At the OFR2 level, TaNbW4Mo2 (P-4m2) shows a DOS within ~0.2 eV of EF of 0.413 states/eV per atom.

At the B3PW91 level, Ni2Se3 (Cmcm) shows a strong optical absorption onset E_onset at 10 μm⁻¹ of 1.971 eV, a reflectivity at 589 nm of 44.24 %, a n(589 nm) of 4.715, an extinction coefficient at 589 nm of 1.079, a n(193 nm) of 1.924 and an extinction coefficient at 193 nm of 1.654.